When tetragonal FeCo₂CSn in No. 123 is calculated with DFT-PBE, the lattice parameter a is 3.839 Å, the cell length c is 3.877 Å, the mass per unit volume is 8.848 g/cm^3, the average nearest-neighbor distance is 2.082 Å and the avg. distance from C to its 6 NNs is 1.926 Å.